DFT results

According to r2SCAN meta-GGA, Hf4Ag3Au [P4mm] has a Drude plasma frequency of 3.72 eV, an RMS Fermi velocity of 4.58 ×10⁵ m/s, a ρ_0λ product of 17.9 ×10⁻¹⁶ Ω m², a smallest principal plasma frequency of 3.09 eV, a maximum plasma energy ħω_p of 4.00 eV and a product of resistivity and electron mean free path along the most favourable axis of 16.1 ×10⁻¹⁶ Ω m².
According to r2SCAN meta-GGA, AgMnS2 (silver manganese sulfide) [C2/m, #12] has a Drude plasma frequency of 1.88 eV, an RMS Fermi velocity of 3.48 ×10⁵ m/s, a ρ_0λ product of 51.5 ×10⁻¹⁶ Ω m², a smallest principal plasma frequency of 1.35 eV, a maximum plasma energy ħω_p of 2.13 eV and a product of resistivity and electron mean free path along the most favourable axis of 38.5 ×10⁻¹⁶ Ω m².